DFT results

| compound | theory | result |
|---|---|---|
| Pm-3m TiIr3(100) on Fm-3m Cu(100) | r²SCAN+rVV10 | work of separation 3.96 J m-2; shortest film–substrate distance 2.43 Å; work function difference (film minus the substrate) 0.646 eV |
| Pna21 ZnCl2(100) on I-42m Zr3GeO8(101) | r²SCAN+rVV10 | work of separation 1.19 J m-2; shortest film–substrate distance 1.97 Å; interfacial dipole 2.51 eV |
| hexagonal Ti<sub>2</sub>InN(0001)/hexagonal Hf(0001) | r²SCAN+rVV10 | work of separation 4.41 J m-2; shortest film–substrate distance 3.11 Å; work function difference (film minus the substrate) 0.318 eV |
| L10 MnPt(001)/cubic YPt<sub>3</sub>(110), fit 2 | r²SCAN+rVV10 | work of separation 4.20 J m-2; shortest film–substrate distance 2.40 Å; work function difference (film minus the substrate) -0.372 eV |